DFT results

MgO in Fm-3m, Pt on Mg's site, charge +1, spin 1/2, about D4h symmetry, nucleus: Pt with 6 O at 2.06 to 2.26 Å, part of the defect and with the most spin | PBEsol on HSE06 geometries (remark: transition-metal guests' couplings missed their lab check; the orbital term is left out, and may be large) | anisotropic ¹⁹⁵Pt hyperfine coupling constant b (A∥ = a + 2b): 249 MHz